Computed values

Q: What does r2SCAN+rVV10 give for IrI2Br (space group C2/m, No. 12)?
A: The average Bader volume of Ir is 17.7 Å3, the average Bader volume of I is 37.0 Å3 and the average Bader volume of Br is 31.8 Å3.

Task: estimate the r2SCAN result for Pd6S (space group P-31c, No. 163).
Answer: average Bader volume of Pd 15.9 Å3 and average Bader volume of S 11.9 Å3

Task: estimate the r2SCAN result for Y6SeO12 (space group R-3).
Answer: average Bader volume of Y 12.4 Å3, average Bader volume of Se 6.8 Å3 and average Bader volume of O 14.1 Å3

Task: estimate the r2SCAN+rVV10 result for In3SbSe2 (space group I4/mmm, No. 139).
Answer: average Bader volume of In 21.3 Å3, average Bader volume of Sb 31.6 Å3 and average Bader volume of Se 29.4 Å3

Q: What does r2SCAN give for Ti3Rh3Ga2 (space group R3m, No. 160)?
A: The average Bader volume of Ti is 10.4 Å3, the average Bader volume of Rh is 19.0 Å3 and the average Bader volume of Ga is 13.7 Å3.

Task: estimate the r2SCAN result for Y3Ir8In (space group R3m).
Answer: average Bader volume of Y 13.8 Å3, average Bader volume of Ir 19.2 Å3 and average Bader volume of In 16.8 Å3

Task: estimate the r2SCAN result for Na3PdAs3 (space group C2/m, No. 12).
Answer: average Bader volume of Na 9.5 Å3, average Bader volume of Pd 23.6 Å3 and average Bader volume of As 31.9 Å3

Q: What does r2SCAN give for AgAuIn (space group I4mm)?
A: The average Bader volume of Ag is 18.0 Å3, the average Bader volume of Au is 22.2 Å3 and the average Bader volume of In is 17.6 Å3.

Task: estimate the r2SCAN result for Au2RhIn (space group I-4m2, No. 119).
Answer: average Bader volume of Au 18.4 Å3, average Bader volume of Rh 16.8 Å3 and average Bader volume of In 14.5 Å3

Task: estimate the r2SCAN+U+rVV10 result for Co(NH3)2Cl2 (space group C2/m).
Answer: average Bader volume of Co 10.5 Å3, average Bader volume of N 14.7 Å3, average Bader volume of H 3.4 Å3 and average Bader volume of Cl 28.1 Å3

Q: What does r2SCAN+rVV10 give for SrLa5Se8 (space group I-4)?
A: The average Bader volume of Sr is 18.4 Å3, the average Bader volume of La is 21.7 Å3 and the average Bader volume of Se is 31.0 Å3.

Task: estimate the r2SCAN result for BaLaPd2Zn2 (space group P-3m1, No. 164).
Answer: average Bader volume of Ba 29.0 Å3, average Bader volume of La 22.0 Å3, average Bader volume of Pd 27.8 Å3 and average Bader volume of Zn 20.5 Å3

Q: What does r2SCAN give for Mg5In4Sn (space group P4/mmm, No. 123)?
A: The average Bader volume of Mg is 8.2 Å3, the average Bader volume of In is 37.4 Å3 and the average Bader volume of Sn is 37.9 Å3.

Q: What does r2SCAN+rVV10 give for C16H8F6O6S2 (space group P-1, No. 2)?
A: The average Bader volume of C is 9.4 Å3, the average Bader volume of H is 6.2 Å3, the average Bader volume of O is 16.9 Å3, the average Bader volume of S is 5.2 Å3 and the average Bader volume of F is 14.5 Å3.

Q: What does r2SCAN give for La6Ag5 (space group Immm, No. 71)?
A: The average Bader volume of La is 27.3 Å3 and the average Bader volume of Ag is 31.9 Å3.

Q: What does r2SCAN give for CaScPd2Al4 (space group Amm2)?
A: The average Bader volume of Ca is 13.0 Å3, the average Bader volume of Sc is 12.5 Å3, the average Bader volume of Pd is 31.8 Å3 and the average Bader volume of Al is 14.4 Å3.

Task: estimate the r2SCAN+U result for SrCa3Cu2O6 (space group Cm, No. 8).
Answer: average Bader volume of Sr 15.4 Å3, average Bader volume of Ca 11.7 Å3, average Bader volume of Cu 11.4 Å3 and average Bader volume of O 13.7 Å3

Q: What does r2SCAN give for NaSi3As3 (space group Pbam)?
A: The average Bader volume of Na is 11.3 Å3, the average Bader volume of Si is 15.6 Å3 and the average Bader volume of As is 35.7 Å3.

Q: What does r2SCAN give for Ce2CrIrP2O2 (space group P-4m2, No. 115)?
A: The average Bader volume of Ce is 17.6 Å3, the average Bader volume of Cr is 10.7 Å3, the average Bader volume of Ir is 20.1 Å3, the average Bader volume of P is 19.8 Å3 and the average Bader volume of O is 12.1 Å3.

Q: What does r2SCAN+rVV10 give for Y8SnBi5 (space group I-4, No. 82)?
A: The average Bader volume of Y is 18.8 Å3, the average Bader volume of Sn is 42.4 Å3 and the average Bader volume of Bi is 43.0 Å3.

Task: estimate the r2SCAN+U result for Ba3Cr2MoO9 (space group P63/mmc).
Answer: average Bader volume of Ba 21.1 Å3, average Bader volume of Cr 7.6 Å3, average Bader volume of Mo 8.4 Å3 and average Bader volume of O 12.2 Å3

Task: estimate the r2SCAN result for LaSc2Au4Zn (space group R-3m, No. 166).
Answer: average Bader volume of La 22.9 Å3, average Bader volume of Sc 11.2 Å3, average Bader volume of Au 27.4 Å3 and average Bader volume of Zn 14.1 Å3

Q: What does r2SCAN give for Pt3Au2 (space group R-3m, No. 166)?
A: The average Bader volume of Pt is 16.2 Å3 and the average Bader volume of Au is 16.0 Å3.

Q: What does r2SCAN give for Zr4Ta2Al3C3 (space group C2/c, No. 15)?
A: The average Bader volume of Zr is 14.1 Å3, the average Bader volume of Ta is 15.8 Å3, the average Bader volume of Al is 22.1 Å3 and the average Bader volume of C is 13.0 Å3.

Task: estimate the r2SCAN result for Ba2CaMg3Sn4 (space group P-4m2).
Answer: average Bader volume of Ba 31.0 Å3, average Bader volume of Ca 15.7 Å3, average Bader volume of Mg 9.3 Å3 and average Bader volume of Sn 51.1 Å3

Q: What does r2SCAN give for La2Pd5Zn5 (space group Pmmm)?
A: The average Bader volume of La is 22.0 Å3, the average Bader volume of Pd is 19.4 Å3 and the average Bader volume of Zn is 15.2 Å3.

Task: estimate the r2SCAN result for CaGeSi (space group R-3m, No. 166).
Answer: average Bader volume of Ca 14.6 Å3, average Bader volume of Ge 27.3 Å3 and average Bader volume of Si 25.4 Å3

Q: What does r2SCAN give for CrFe2Pt8 (space group C2/m, No. 12)?
A: The average Bader volume of Cr is 9.6 Å3, the average Bader volume of Fe is 9.6 Å3 and the average Bader volume of Pt is 16.7 Å3.

Task: estimate the r2SCAN+rVV10 result for K4SnSiSe6 (space group P1, No. 1).
Answer: average Bader volume of K 22.5 Å3, average Bader volume of Sn 21.6 Å3, average Bader volume of Si 8.8 Å3 and average Bader volume of Se 42.6 Å3

Q: What does r2SCAN give for cubic ErH3?
A: The average Bader volume of Er is 13.4 Å3 and the average Bader volume of H is 6.4 Å3.

Task: estimate the r2SCAN result for LaHoS3 (space group P21/m).
Answer: average Bader volume of La 20.5 Å3, average Bader volume of Ho 15.2 Å3 and average Bader volume of S 27.6 Å3

Task: estimate the r2SCAN result for Ca2PdPt4Sn3 (space group P-4m2, No. 115).
Answer: average Bader volume of Ca 13.8 Å3, average Bader volume of Pd 19.5 Å3, average Bader volume of Pt 24.8 Å3 and average Bader volume of Sn 20.7 Å3